1. C₄NbSiV₂ (P3m1, No. 156): MACE-MPA-0 (machine-learned potential) formation energy 0.03 eV/atom
2. La-Au-Pd compound LaAuPd₂ (R3m, No. 160): SevenNet-0 (machine-learned potential) formation energy -0.70 eV/atom
3. MgBe₃C₈ (magnesium beryllium carbide) (Immm, No. 71): r²SCAN+rVV10 formation energy 0.68 eV/atom
4. ordered Sn₀.₂Ge₀.₈ (Imma, No. 74): r2SCAN formation energy 0.05 eV/atom
5. Os₂O₅ (osmium oxide) (C2/m, No. 12): HSE06 formation energy -0.70 eV/atom
6. CCl₂N₂Sr₂ (C2/m, No. 12): WC (remark: doubtful: it includes the strain energy of another functional's geometry) formation energy -1.65 eV/atom
7. YNbSi (yttrium niobium silicide) (P4/nmm, No. 129): rev-vdW-DF2 formation energy -0.65 eV/atom
8. As₂In₄NP (R3m, No. 160): PET-OMAD-S (machine-learned potential) formation energy 0.00 eV/atom
9. CdCu₂GeSe₃Te (Cm, No. 8): optB86b-vdW (remark: doubtful: it includes the strain energy of another functional's geometry) formation energy -0.25 eV/atom
10. Ti-Rh-In compound TiRh₃In₂ (P4/mmm, No. 123): TM (remark: doubtful: it includes the strain energy of another functional's geometry) formation energy -0.64 eV/atom
11. Ti₂NbW₃N₆ (titanium niobium tungsten nitride) (R3, No. 146): r2SCAN formation energy -0.93 eV/atom
12. PbSe₄Sr₄Te (I4/m, No. 87): SevenNet-l3i5 (machine-learned potential) formation energy -1.70 eV/atom
13. K₂BaW₂O₈ (potassium barium tungsten oxide) (R3̄m, No. 166): PBEsol formation energy -2.44 eV/atom
14. Cs₃SeTaTe₃ (R3m, No. 160): N12 (remark: doubtful: it includes the strain energy of another functional's geometry) formation energy -0.80 eV/atom
15. Li₃As (lithium arsenide) (Fm3̄m, No. 225): PBEsol formation energy -0.69 eV/atom; vs expt.: Li3As (P63/mmc): formation enthalpy = -340 kJ/mol
16. SrMg₂As₂ (strontium magnesium arsenide) (I4/mmm, No. 139): PBEsol formation energy -0.84 eV/atom